Simulation summary

## low-density amorphous InGaZnO4 (5.53 g/cm³), O atom (bonded to 1 In, 2 Ga and 1 Zn; 3.12 Å from the defect) at interstitial H (charge -1; as H on metal; nearest metals In at 1.9 Å, In at 2.0 Å, Zn at 2.2 Å, Ga at 3.2 Å and Zn at 3.3 Å)
HSE06 on r2SCAN geometries results
remark: such values missed their lab check; a learned potential made the glass; usually not the lowest form at this charge
oxygen-17 quadrupolar coupling C_Q: 2.46 MHz